DFT results

compound  symmetry  system  theory  remark  calculated electronic band gap [eV]
Fe2P2O7  C2/m  (0 1 0) surface, film thickness 8.0 Å  optPBE-vdW  doubtful: the cells may differ in a second way, such as a distortion that only some of them made, so their differences needn't come from the stated change  0.1